First-principles data

1. non-crystalline In–Ga–Zn oxide with [In]:[Ga]:[Zn] = 4:1:1, O atom (bonded to 4 In; 2.92 Å from the defect) at an O vacancy holding one H (charge -1; as H on metal; the missing O was bonded to 1 In and 2 Ga; nearest metals Zn at 1.7 Å, In at 1.8 Å, In at 2.3 Å, In at 2.4 Å and Ga at 3.5 Å): r²SCAN (remark: such values missed their lab check; a learned potential made the glass; metals trap two of the electrons, and in HSE06 such forms are almost never as stable as charge +1) ¹⁷O quadrupole coupling constant (C_Q) 2.13 MHz, asymmetry ηQ of the quadrupole coupling tensor 0.68
2. gas-phase reaction TeCl → Te + Cl: a collision-limit estimate on ωB97M(2)//PBE0-D3(BJ) (remark: not checked against measurements; spin-orbit coupling is treated only roughly) upper bound on log10(k∞/s⁻¹) at 200 °C -13.8, upper bound on log10(k∞/s⁻¹) at 300 °C -8.8, upper bound on log10(k∞/s⁻¹) at 400 °C -5.3
3. 2H-MoTe₂, interstitial zinc: r2SCAN+rVV10 nearest-neighbour Zn–Te distance, charge state +2 2.74 Å, nearest-neighbour Zn–Te distance, charge state +1 2.76 Å, nearest-neighbour Zn–Te distance, charge state 0 2.74 Å
4. Ru (0001), bare, tricarbonyl(trimethylenemethane)ruthenium adsorbed on a full inhibitor layer of trimethylamine (bound by NMe3 → C3H8N* + ½ H2; 3.2 per nm²), less one molecule per cell,, surface cell area 1.57 nm²: r2SCAN+rVV10 (remark: not checked against measurements; it binds more strongly between the inhibitors) molecular ΔE_ads (negative for binding) -0.82 eV
5. oxygen vacancy near the Si₄O₅N₂/Si(001) interface, 1.5 Å deep in amorphous Si₄O₅N₂ measured from interface 1, site bonded to 2 Si atoms, Fermi level at the VBM of Si, O₂ molecules as reservoir: HISS (remark: one site in one model; not checked against measurements) defect formation energy in charge state 0 5.60 eV
6. the aqueous cleavage of the Si-O bond of Si(OH)F2-OSiH3 (a cluster model of SiO2) by NH2O⁻, 3 further explicit waters, etchant at 1 mol/L, associative path: ωB97M-V/SMD//B3LYP-D4 (remark: this method missed its lab check) ΔEel(separated reactants → product complex) -111.8 kJ mol⁻¹
7. surface reaction H₂O(ads) + O(ads) → 2 OH(ads) on Rh(211): harmonic transition-state theory on optB88-vdW//rev-vdW-DF2 (remark: the same calculation in rev-vdW-DF2 missed its lab check on barriers; the barrier may be too low, as DFT didn't follow the whole path) log10 of the reverse reaction rate per site in s⁻¹ at unit coverages and 300 °C 7.3
8. WSi₂ (I4/mmm, tetragonal), vacancy-mediated migration of titanium, substituting for W, as a complex with a vacant W site: PBEsol on r2SCAN geometries (remark: not checked against measurements; an upper bound; activation energies built on it missed their lab check) activation energy for migration within the (001) plane 6.75 eV, maximum saddle-point energy of the dopant-moving jumps, with the lowest dopant–vacancy pair as zero 5.19 eV